InGaZnO4 (amorphous, low density, 5.53 g/cm³), O atom (bonded to 1 In, 1 Ga and 1 Zn; to 2 In, 1 Ga and 1 Zn without the defect; 3.93 Å from the defect) at interstitial H (charge +1; as a hydroxyl; nearest metals Zn at 2.4 Å, Zn at 2.5 Å, Zn at 2.7 Å, In at 3.1 Å and Ga at 3.4 Å) | r²SCAN (remark: such values missed their lab check; a learned potential made the glass; includes a lasting rearrangement of the glass) | ¹⁷O NMR quadrupolar coupling parameter C_Q: -4.18 MHz | asymmetry ηQ of the quadrupole coupling tensor: 0.44
amorphous Ga-Zn oxide (Ga:Zn = 1:2), O atom (bonded to 2 Ga and 1 Zn; 2.68 Å from the defect) at an O vacancy holding one H (charge +1; as H on metal; the missing O was bonded to 1 Ga and 3 Zn; nearest metals Ga at 1.8 Å, Zn at 1.9 Å, Zn at 2.4 Å, Zn at 3.0 Å and Zn at 3.2 Å) | LAK on r2SCAN geometries (remark: such values missed their lab check; a learned potential made the glass; the sign means little, as η is near 1) | ¹⁷O NMR quadrupolar coupling parameter C_Q: -4.12 MHz